{"compound": "NaNbTe2", "space_group": "P63/mmc", "method": "r2SCAN+rVV10", "net magnetic moment [μB per atom]": 0.00}
{"compound": "Ti9Ta3Pd2Au14C8(0001) surface", "space_group": "P-3m1", "system": "slab: large", "method": "BEEF-vdW, on RPBE's structures", "adsorption energy of H by BEEF-vdW [eV]": 0.05, "adsorption energy of OH by BEEF-vdW [eV]": 0.59, "adsorption energy of H less that of OH by BEEF-vdW [eV]": -0.54}
{"compound": "AcSb", "space_group": "Fm-3m", "method": "r2SCAN+rVV10", "volume [Å³ per atom]": 38.8}
{"compound": "Mg4Ti3O10", "space_group": "P-1", "method": "DFT-HSE06", "net magnetic moment [μB per atom]": 0.00}
{"compound": "K3NiS2", "space_group": "R-3c", "method": "r2SCANh", "calculated band gap [eV]": 2.35}
{"compound": "YGeCl", "space_group": "P4/nmm", "method": "r2SCAN+rVV10", "shear modulus [GPa]": 44, "Young's modulus [GPa]": 108}
{"compound": "Sr5Cu12GeSi6Se24(10-1) surface", "space_group": "C2", "method": "DFT-r2SCAN", "surface energy [J/m²]": 0.29}
{"compound": "Mn3CuAl3Si", "space_group": "Amm2", "method": "DFT-r2SCAN", "net magnetic moment [μB per atom]": 0.00}